* free-standing Hf0.5Zr0.5O2 slab (parent phase: antipolar orthorhombic Pbca, orientation: (011), cation layers: 8), bare slab with cations ordered in alternating Hf and Zr planes, Miller indices for a 10.0 × 5.2 × 5.1 Å cell: one-shot HSE06 on r2SCAN+rVV10 orbitals and geometries (remark: not checked against measurements; the k-mesh can miss a band edge) E_vac − E_CBM(bulk) at the surface with the higher vacuum level 2.01 eV, electron affinity χ of the lower-E_vac face, referenced to the bulk conduction band minimum 1.95 eV
* free-standing (112) slab of tetragonal (P42/nmc) HfO2 with 5 cation layers, orientation given in the axes of a 3.6 × 3.6 × 5.2 Å cell, both faces clean, constrained to its original symmetry: r2SCAN+rVV10 (remark: not checked against measurements; keeps its phase only while its symmetry is held; the k-mesh can miss a band edge) electron affinity from the bulk CBM, averaged over both surfaces 1.52 eV
* free-standing ZrO2 slab (parent phase: antipolar orthorhombic Pbca, orientation: (100), cation layers: 6), hkl in the 10.1 × 5.3 × 5.1 Å cell setting, O → 2 F substitution at a coverage of 2 per 27 Å² on each surface: r2SCAN+rVV10 (remark: not checked against measurements; the k-mesh can miss a band edge) electron affinity from the bulk CBM, averaged over both surfaces 3.73 eV